Formula  System  Theory  Remark  B-O distance at the transition state (a bond that the reaction forms) [Å]  H-Si distance at the transition state (a bond that the reaction forms) [Å]  B-H distance at the transition state (a bond that the reaction breaks) [Å]  O-Si distance at the transition state (a bond that the reaction breaks) [Å]  Lower bound on the transition state's imaginary frequency [cm-1]  Zero-point correction to the transition-state energy (relative to the separated reactants) [eV]
amorphous SiO$_{2}$ dried to 1.4 free OH per nm², with strained Si atoms exposed  reaction B2H6 → B2H5* + H* (in which further bonds part too, opening one of the surface's Si-O bonds), lateral cell area: 1.45 nm²  r2SCAN+rVV10  one patch of a glass that a learned potential made; the slab has a lower form  1.84  1.68  1.26  1.82  318  0.02